Simulation summary

| Crystal | Case | Method | Remark | Harmonic O-H stretch wavenumber [cm-1] | O-H bond length [Å] | Bader charge of H [e] |
|---|---|---|---|---|---|---|
| interstitial H in amorphous InGaZnO₄ (cooling rate of 270 × 10¹² K/s) | charge -1, as a hydroxyl whose O is bonded to In at 2.31 Å, In at 2.40 Å, In at 2.46 Å, In at 2.57 Å, with the next O 1.85 Å from H | r2SCAN | a learned potential made the glass; this method's wavenumbers just missed their lab check | 3520 | 0.976 | 0.57 |